DFT results

Task: estimate the r²SCAN+SOC result for LaSiP3 [P21/c] (remark: The undoped crystal's own electrons and holes change the coefficient by 10 μV/K or more up to 10¹⁸ per cm³ at 900 K, and the second set's often at heavier doping and lower temperature too. Those values hang on the gap, and on giving electrons and holes the same relaxation time. r2SCAN usually makes a gap too narrow. HSE06 gives these bands a gap of 1.27 eV).
Answer: intrinsic conductivity normalised by the relaxation time τ at 600 K 0.00083 ×10¹⁸ per Ω m s and intrinsic conductivity normalised by the relaxation time τ at 900 K 0.036 ×10¹⁸ per Ω m s

Q: What does r²SCAN+SOC give for holes in Mg2CdTeSe2 [Cmc21]?
A: The thermoelectric power at 900 K and a carrier density of 1e+18 cm⁻³ is 733 uV/K, the thermoelectric power at 900 K and a carrier density of 1e+19 cm⁻³ is 535 uV/K, the thermoelectric power at 900 K and a carrier density of 1e+20 cm⁻³ is 338 uV/K and the thermoelectric power at 900 K and a carrier density of 1e+21 cm⁻³ is 153 uV/K.